Compound; System; Theory; Remark; Result
F-terminated α-Al₂O₃(0001) (15.3 F/nm²); "ligand transfer F* + AlCl(CH3)2 → Cl* + AlF(CH3)2, which hands Cl to a top Al atom (originally bonded to 3 O and 3 F; already with 1 Cl in place of as many F), 1.37 nm² cell"; HSE06-D3(BJ)//r2SCAN+rVV10; "not checked against measurements; a surface atom is also pulled from its site"; reaction energy (from the separated reactants to the adsorbed products, before desorption) 0.51 eV
non-crystalline SiO₂ carrying 4.1 OH per nm² of surface; "C atom (in C6H16NSi; bonded to 3 H and C; one of 2 alike) of the adsorbed product of the step O-H* + SiMe3(NEt2) → O-SiMe2(NEt2)* + CH4, coverage 0.69 per nm²"; r2SCAN on r2SCAN+rVV10 geometries; "one small patch, and a learned potential made the glass; the surface is metastable, as it has a lower form; the product may have lower forms"; "Bader charge of C (ground state) 0.01 e; Bader charge of C (with the core hole, counting its charge) -1.10 e; adsorbate's gain of Bader electrons with the core hole (which overstates the charge transfer) 0.05; range of the initial-state C 1s shifts over the like atoms (highest less lowest) 0.24 eV"
the gas-phase ion-pair formation e⁻ + ReO2Br → ReOBr⁺ + O⁻ + e⁻; -; PBE0-D3(BJ)//ωB97X-D3(BJ); not checked against measurements; thermochemical threshold energy at 0 K 13.99 eV
Si₀.₅Ge₀.₅(100)(2×1) at 1 ML H coverage (one H on each dimer atom); reaction Si-H* + aniline → Si-NHPh* + H2, 1.22 nm² cell, gas at 10 Pa; transition-state theory on ωB97M-V//r2SCAN+rVV10; "not checked against measurements; one random arrangement of the alloy"; log10 of the rate constant of desorption of the gaseous product in s⁻¹ (250 °C) 12.7
CuCp adsorbed on Cu(111); -; rev-vdW-DF2; -; "net Bader charge on the adsorbate 0.01 e; work function change on adsorption (one adsorbate per 0.9 nm²) -0.30 eV; highest harmonic wavenumber of the adsorbate 3158 cm-1"
anatase-type TiO₂ with a clean exposed (101) plane; ordered monolayer of the carboxylic acid C11H5F17O2 (R-COOH → RCOO* + H*, R = 1H,1H,2H,2H-perfluorodecyl, H* on a surface anion), 2.07 molecules per nm², 2 per cell; r2SCAN+rVV10 on rev-vdW-DF2 geometries; "this kind of calculation missed its lab check; such changes were mostly too negative"; change in work function on coating (the step in the vacuum level, with no band bending) -0.45 eV
wurtzite AlN with Sc on 41.7% of the cation sites, with the dopants confined to every second basal plane; stress-free, Al28Sc20N48 cell, lowest unconstrained path found for polarization reversal in 48 formula units; HSE06 on r2SCAN+rVV10 geometries; -; calculated band gap (at the transition state) 4.18 eV
TiO₂ (rutile); (111) film strained 25% of the way to the lattice of IrO2, space group C2/m, the ideal rutile cell's axes a ≤ b, single domain at 0 K and fixed strain; PBEsol; "the same calculation in r2SCAN+rVV10 missed its lab check; its symmetry isn't settled; undoped rutile TiO2 comes out much too soft"; "lowest principal static permittivity 205; middle principal static permittivity 229; highest principal static permittivity 700"